According to rev-vdW-DF2, Ru in place of one Cu atom in the top plane of the Cu(111) surface has a height of the ruthenium atom over the uppermost atoms of the pristine surface of -0.01 Å, a displacement Δr of Ru from its nominal lattice site of 0.01 Å, a shortest Ru–Cu distance of 2.54 Å, an AIM atomic charge q_Ru of -0.20 e and a maximum host-atom displacement Δr_max of 0.03 Å.

At the rev-vdW-DF2 level, Al/Ir-terminated IrAl(110) with one Ir atom 0.3 Å below the surface replaced by Ru shows a height of the ruthenium atom over the uppermost atoms of the pristine surface of -0.23 Å, a displacement Δr of Ru from its nominal lattice site of 0.02 Å, a shortest Ru–Al distance of 2.49 Å, a shortest Ru–Ir distance of 2.99 Å, an AIM atomic charge q_Ru of -1.59 e and a maximum host-atom displacement Δr_max of 0.03 Å.